Computed values

* WSi2 in I4/mmm, Ag migration by the interstitial mechanism: r²SCAN magnetic moment of Ag (at the transition state) 0.0 μB, relaxation volume (at the transition state) 30.6 Å³, shortest Ag-Si distance (at the transition state) 2.18 Å, shortest Ag-W distance (at the transition state) 2.50 Å
* Ni in Fm-3m, solute Ag on the (111) surface, unreconstructed, with the A step (close-packed, with a square microfacet), on the vicinal (557) surface with terraces 12.0 Å wide, one Ag per 7.3 Å of step, with Ag in place of a step-edge Ni atom: GGA-PBEsol magnetic moment of Ag 0.0 μB
* Ti2N in P42/mnm, Ag migration by the interstitial mechanism: r²SCAN magnetic moment of Ag (at the transition state) 0.0 μB, relaxation volume (at the transition state) 15.8 Å³, shortest Ag-Ti distance (at the transition state) 2.31 Å, shortest Ag-N distance (at the transition state) 2.55 Å